First-principles data

When Ba3 Mg1 Te4 (Pm-3m, #221) is calculated with PBEsol (remark: doubtful: the cell and its end members may not have kept one structure), the mixing energy relative to BaTe and MgTe in the Fm-3m structure is 143.9 meV atom⁻¹.

We ran WC on Ba1 Mg1 Te2 (P4/mmm, #123) (remark: doubtful: the cell and its end members may not have kept one structure) and found that its mixing energy relative to BaTe and MgTe in the Fm-3m structure is 217.0 meV atom⁻¹.